Calculated properties

1. amorphous In-Ga-Zn oxide (In:Ga:Zn = 2:1:3), Zn atom (bonded to 4 O; 3.73 Å from the defect) at an O vacancy (charge 0; the missing O was bonded to 1 In and 2 Zn; nearest metals Zn at 1.2 Å, In at 1.8 Å, Zn at 2.5 Å, Zn at 3.3 Å and Zn at 3.3 Å): LAK on r2SCAN geometries (remark: such values missed their lab check; a learned potential made the glass) nuclear quadrupole coupling constant C_Q of ⁶⁷Zn -22.4 MHz
2. clean alpha-Al2O3 (1-102), etch step PF3(g) → F (on 1 Al) + PF2 (on 2 Al and 1 O) (PF3 breaking its P-F bond), 1.22 nm² cell: HSE06-D3(BJ)//r2SCAN+rVV10 (remark: not checked against measurements; the path starts from an adduct; the saddle covers only a later part of the step) forward barrier from the starting geometry of the path 0.01 eV, transition state energy ETS referenced to the free reactants -1.89 eV
3. interstitial H close to the interface of HfO2 on the In-terminated (001) surface of InAs, 1.3 Å into the InAs from interface 1, the upper cation-terminated (001) face of InAs against HfO2, bonded to 1 O at charge +1, bonded to 1 O at charge -1, Fermi level at the VBM of InAs, against H2 molecules: DFT (r2SCAN) (remark: one site in one model; the H stays a proton, with its electrons on the stack's own atoms; its depth differs with its charge; not checked against measurements) E^f (q = -1) 0.52 eV
4. one N atom on free-standing monolayer h-BN with a four-atom hole (one N and its three neighbours) whose 6 rim atoms are replaced by O, at the transition state for passing through: rev-vdW-DF2 on r2SCAN+rVV10 geometries (remark: changing places with one of the sheet's atoms may be far easier) total magnetic moment 3 μB
5. a free-standing (0001) film of 10 cation layers cut from wurtzite (P63mc) GaN, 2×2 cell, with 3 × (OH⁻ added on the positive face and H⁺ added on the negative face) per 35 Å² cell: r2SCAN+rVV10 (remark: not checked against measurements; sensitive to the arrangement of H; the k-mesh can miss a band edge) ionization energy at the positive polar face 5.12 eV, Eea (positively polarised face) 3.10 eV
6. bare Pt(111), ordered monolayer of the alcohol C12H26O (R-OH → RO* + ½ H2, R = dodecyl), 3.75 molecules per nm², 1 per cell: rev-vdW-DF2 number of gauche dihedrals in the tail chains 0 per cell, average number of bonds formed with the substrate 1 per molecule, O(molecule)–Pt(surface) bond length 2.00 Å
7. aqueous [WOF4(OH)]²⁻, octahedral, doublet: ωB97M-V/SMD//B3LYP-D4 with no outer waters intrinsic atomic orbital (IAO) charge of the W atom 2.02 e, average F ligand charge (IAO) -0.67 e, IAO charge on the hydroxide ligand -0.55 e, IAO-derived charge on the oxo (=O) ligand -0.80 e, most positive H atomic charge (IAO) 0.381 e, net spin population (α − β) on W 0.93
8. dissociation of adsorbed cyclo[C(CHCH)CHCHCHCH] into cyclo[C(CHC)CHCHCHCH]* and H* on Al/Ru-terminated RuAl(110): harmonic transition-state theory on rev-vdW-DF2 (remark: this method missed its lab check on barriers) log10(k1/s⁻¹), forward step, T = 200 °C 8.2, log10(k1/s⁻¹), forward step, T = 300 °C 9.0, log10(k1/s⁻¹), forward step, T = 400 °C 9.7, log10 of the backward rate constant in site⁻¹ s⁻¹ at 300 °C and unit coverages 7.1